We ran GGA-PBEsol on Hf6CoSe2 (#189) and found that its DOS within ~0.2 eV of EF is 0.524 states/eV per atom.

We ran HSE on BaYMn4P4 (P4/mmm) (at 1.5 GPa) and found that its DOS within ~0.2 eV of EF is 0.260 states/eV per atom, its spin polarization P close to the Fermi level is -20.83 % and its maximum atom-resolved spin moment is 4.171 μ_B.

We ran GGA-PBEsol on CsK2TlCl4 (#10) and found that its electron effective mass is 0.67 m_e.

When SrTi2ZrO6 (#123) is calculated with WC, the DOS within ~0.2 eV of EF is 0.493 states/eV per atom.

We ran HSE on LaLiCdAs2 (#156) (-1.5% biaxial strain parallel to (0001)) and found that its mean atomic volume is 23 A^3/atom.

We ran SevenNet-0 (machine-learned potential) on Fe2NiPd (P4/mmm) and found that its elastic modulus C44 is 78.58 GPa, its isotropic Poisson ratio (VRH) is 0.357, its longitudinal sound speed in the polycrystalline material is 4.343 km s⁻¹, its transverse wave speed cT in a polycrystalline solid is 2.047 km s⁻¹ and its Debye temperature from elastic wave velocities is 296.6 K.

When Mg4Zn2S3Te3 (#156) is calculated with GGA-PBEsol, the mean atomic volume is 26 A^3/atom.

We ran r2SCAN+SOC on LaCoIr (#74) (under an applied pressure of 5 GPa) and found that its mean atomic volume is 17 A^3/atom.

When MgZn5S4Se2 (P3m1) (at 3 GPa) is calculated with HSE, the mean atomic volume is 21 A^3/atom.

We ran MS2 on Nb3GeO6 (#182) (-0.8% biaxial strain parallel to (0001)) and found that its DOS within ~0.4 eV of EF is 0.409 states/eV per atom.

We ran HSE06+D3(BJ) on C8H6N2O2Te4 (#2) and found that its DOS within ~0.4 eV of EF is 0.069 states/eV per atom.

When PbSn2S3 (#164) (uniaxial strain ε = -2.25% along [1-100]) is calculated with MACE-MPA-0 (machine-learned potential), the total energy per atom referenced to zero strain is 1.715 meV atom⁻¹ and the uniaxial tensile stress (negative in compression) is -0.923 GPa.

When Cu4Ba2SrCaBi4 (#12) is calculated with r²SCAN, the mean atomic volume is 28 A^3/atom.

When Sc2TeN (P4/mmm) is calculated with PET-OMAD-S (machine-learned potential), the mean atomic volume is 18 A^3/atom.

We ran HISS on Co5In2Ni (#160) and found that its theoretical VBM–CBM gap is 0.0 eV.

We ran HLE17 on TiFeCoSi (P4222) (remark: doubtful) and found that its DOS within ~0.4 eV of EF is 0.522 states/eV per atom, its spin polarization P close to the Fermi level is 21.94 % and its maximum atom-resolved spin moment is 1.342 μ_B.